Simulation summary

lone rhenium atom on a free-standing one-layer 1T-PtS2 membrane with two S vacancies, one in each face and as near each other as possible, relaxed adsorbed position, 46 atoms per periodic cell of the sheet by r2SCAN+rVV10 → top filled electronic level, measured from the vacuum level on the side where the atom sits -5.82 eV, lowest unoccupied molecular orbital (LUMO) energy with respect to the vacuum on the atom's side of the sheet -4.86 eV
V adatom on freestanding 1H-MoS2 (monolayer) with one Mo atom substituted by Nb, relaxed adsorbed position, 81 atoms per periodic cell of the sheet by r2SCAN+rVV10 → top filled electronic level, measured from the vacuum level on the side where the atom sits -4.43 eV, lowest unoccupied molecular orbital (LUMO) energy with respect to the vacuum on the atom's side of the sheet -3.99 eV
one Nb atom on a free-standing 1H-MoSe2 sheet missing one complete MoSe_6 trigonal prism, relaxed adsorbed position, 74 atoms per periodic cell of the sheet by r2SCAN+rVV10 → top filled electronic level, measured from the vacuum level on the side where the atom sits -5.36 eV, lowest unoccupied molecular orbital (LUMO) energy with respect to the vacuum on the atom's side of the sheet -5.25 eV
one Ta atom adsorbed on 4% biaxially tensile-strained free-standing pristine monolayer 1H-MoS2, relaxed adsorbed position, 81 atoms per periodic cell of the sheet by HSE06+rVV10 on r2SCAN+rVV10 geometries → top filled electronic level, measured from the vacuum level on the side where the atom sits -5.32 eV, lowest unoccupied molecular orbital (LUMO) energy with respect to the vacuum on the atom's side of the sheet -4.75 eV
one Zr atom on substrate-free monolayer 1H-MoSe2 with a Mo-centred vacancy including three of its first-shell Se atoms (cut from the top face), at its adsorption site for approach from above, sheet supercell of 77 atoms by HSE06+rVV10 on r2SCAN+rVV10 geometries → top filled electronic level, measured from the vacuum level on the side where the atom sits -5.69 eV, lowest unoccupied molecular orbital (LUMO) energy with respect to the vacuum on the atom's side of the sheet -4.74 eV